DFT results

ωB97M-V//ωB97X-D3(BJ) gives dissociative electron attachment to gas-phase SnHCl3 yielding SnHCl2⁻ + Cl (remark: not checked against measurements) a thermochemical threshold at 0 K of 0.49 eV.